{"compound": "ZnInGaO4", "space_group": "R3m", "system": "V on In's site, ordered model, charge +1, 1 unpaired electron, no free-carrier scattering, 1e20 defects/cm³", "method": "r²SCAN + T-matrix and Boltzmann transport", "remark": "this method missed its lab check on dopants that give free carriers; the defect's scattering is probably a little low; leaves out scattering by the defect's spin or reorientation; the change in the bonds probably reaches beyond the atoms calculated; the real, disordered material conducts heat much less well", "average inverse phonon lifetime due to defects at 0.5 THz [ns⁻¹]": 0.024, "average inverse phonon lifetime due to defects at 1 THz [ns⁻¹]": 0.37, "average inverse phonon lifetime due to defects at 1.5 THz [ns⁻¹]": 2.0, "average inverse phonon lifetime due to defects at 2 THz [ns⁻¹]": 8.2, "average inverse phonon lifetime due to defects at 3 THz [ns⁻¹]": 53, "average inverse phonon lifetime due to defects at 4 THz [ns⁻¹]": 49}